First-principles data

## Au2Ag2Sn (C2/c)
r2SCAN+SOC results
near-Fermi-level density of states (DOS, window half-width ≈ 0.2 eV): 0.274 states/eV per atom

## CuO (P4_2/mmc)
DFT-PBEsol results
near-Fermi-level density of states (DOS, window half-width ≈ 0.2 eV): 0.547 states/eV per atom
avg. Fermi velocity v_F: 3.053 10⁵ m/s

## ordered Sn0.6Si0.4 (R-3m)
optPBE-vdW results
near-Fermi-level density of states (DOS, window half-width ≈ 0.2 eV): 0.059 states/eV per atom

## AuIn2Ti3 (P4/mmm), (001) in-plane biaxial strain of +3%
DFT-PBEsol results
near-Fermi-level density of states (DOS, window half-width ≈ 0.2 eV): 0.916 states/eV per atom
strain energy: 14.25 meV/atom
average in-plane stress (σ_xx + σ_yy)/2 (tensile > 0): 4.063 GPa

## LaP2Zr (R-3m)
LDA (VWN) results
near-Fermi-level density of states (DOS, window half-width ≈ 0.2 eV): 0.425 states/eV per atom
avg. Fermi velocity v_F: 5.634 10⁵ m/s

## BiCuIn2 (R3m), pressurized to 6 GPa
DFT-HSE06 results
near-Fermi-level density of states (DOS, window half-width ≈ 0.2 eV): 0.344 states/eV per atom
avg. Fermi velocity v_F: 11.10 10⁵ m/s

## Co4Fe5Pt (P4/mmm), +3.6% strain along the [001] axis, no transverse cell relaxation
DFT-PBEsol results
near-Fermi-level density of states (DOS, window half-width ≈ 0.2 eV): 0.764 states/eV per atom
electron spin polarization in an energy window around E_F: -56.47 %
highest spin moment of any atom: 2.843 Bohr magnetons
strain energy: 11.86 meV/atom
σ (uniaxial, tension positive): 9.274 GPa

## HfMoNb (P4/nmm)
DFT-r2SCAN results
near-Fermi-level density of states (DOS, window half-width ≈ 0.2 eV): 1.151 states/eV per atom
elastic tensor component C11: 269.0 GPa
elastic tensor component C12: 108.5 GPa
elastic tensor component C13: 109.9 GPa
elastic tensor component C33: 230.8 GPa
elastic tensor component C44: -6.64 GPa

## Se3V2 (R-3c)
r2SCAN+SOC results
near-Fermi-level density of states (DOS, window half-width ≈ 0.2 eV): 0.829 states/eV per atom

## GeIn2STe2 (P3m1)
DFT-PBEsol results
near-Fermi-level density of states (DOS, window half-width ≈ 0.2 eV): 0.444 states/eV per atom

## NiSn2Y (Cmcm), at the lattice parameters of YNiGe2
DFT-r2SCAN results
near-Fermi-level density of states (DOS, window half-width ≈ 0.2 eV): 0.343 states/eV per atom

## Al4MgPd5 (P4/mmm), (100) in-plane biaxial strain of -2%
DFT-PBEsol results
near-Fermi-level density of states (DOS, window half-width ≈ 0.2 eV): 0.343 states/eV per atom
average in-plane stress (σ_xx + σ_yy)/2 (tensile > 0): -2.713 GPa

## CrIr2Ru (P4/mmm), at the lattice parameters of NbRuIr2
DFT-HSE06 results
remark: doubtful
near-Fermi-level density of states (DOS, window half-width ≈ 0.2 eV): 0.529 states/eV per atom
electron spin polarization in an energy window around E_F: 19.86 %
highest spin moment of any atom: 3.289 Bohr magnetons

## In2Ir (Fm-3m), at the lattice parameters of IrPb2
DFT-PBEsol results
near-Fermi-level density of states (DOS, window half-width ≈ 0.2 eV): 0.537 states/eV per atom
avg. Fermi velocity v_F: 7.614 10⁵ m/s
Hill shear modulus: 29.83 GPa
Young's modulus E in the Hill approximation: 76.97 GPa
elastic tensor component C11: 98.35 GPa
elastic tensor component C12: 42.47 GPa

## ordered Hf0.25Ti0.75Ge (Pmmm), sheared by +2.25% between the [100] and [010] axes
DFT-r2SCAN results
near-Fermi-level density of states (DOS, window half-width ≈ 0.2 eV): 0.432 states/eV per atom
strain energy: 0.680 meV/atom
shearing stress: 0.629 GPa

## α-AuTi, (110) in-plane biaxial strain of +3%
AM05 results
near-Fermi-level density of states (DOS, window half-width ≈ 0.2 eV): 0.535 states/eV per atom
avg. Fermi velocity v_F: 4.015 10⁵ m/s
strain energy: 27.30 meV/atom
average in-plane stress (σ_xx + σ_yy)/2 (tensile > 0): 8.202 GPa

## Co2GePt2Si3 (Pm)
r2SCAN+rVV10 results
near-Fermi-level density of states (DOS, window half-width ≈ 0.2 eV): 0.200 states/eV per atom

## Au4Pd4Zr (I4/mmm)
DFT (LDA) results
near-Fermi-level density of states (DOS, window half-width ≈ 0.2 eV): 0.262 states/eV per atom

## TiMo3 (Fm-3m)
DFT-PBEsol results
near-Fermi-level density of states (DOS, window half-width ≈ 0.2 eV): 0.778 states/eV per atom
avg. Fermi velocity v_F: 5.839 10⁵ m/s
Hill shear modulus: 75.58 GPa
Young's modulus E in the Hill approximation: 205.0 GPa
elastic tensor component C11: 383.7 GPa
elastic tensor component C12: 164.5 GPa

## LaY4 (Cmmm)
DFT-PBEsol results
near-Fermi-level density of states (DOS, window half-width ≈ 0.2 eV): 1.592 states/eV per atom
Hill shear modulus: 24.17 GPa
Young's modulus E in the Hill approximation: 59.83 GPa
relative total energy (R-3m phase taken as zero): 16.77 meV/atom
Poisson's ratio (Hill): 0.238
polycrystalline longitudinal sound velocity: 3.684 km s⁻¹

## In2NSn (P6_3/mmc)
DFT-HSE06 results
near-Fermi-level density of states (DOS, window half-width ≈ 0.2 eV): 0.378 states/eV per atom

## MoNTi (I4_1md), +2% axial strain in the [110] direction
WC results
near-Fermi-level density of states (DOS, window half-width ≈ 0.2 eV): 0.731 states/eV per atom

## Pd6CoAl2 (Fmmm)
PBEsol+SOC results
near-Fermi-level density of states (DOS, window half-width ≈ 0.2 eV): 0.872 states/eV per atom
highest spin moment of any atom: 1.800 Bohr magnetons
maximum absolute local orbital moment: 0.189 Bohr magnetons

## Co2Mo3Pt3 (Pmm2), sheared by +3% between the [001] and [100] axes
DFT-r2SCAN results
near-Fermi-level density of states (DOS, window half-width ≈ 0.2 eV): 0.777 states/eV per atom
electron spin polarization in an energy window around E_F: -20.84 %
highest spin moment of any atom: 1.823 Bohr magnetons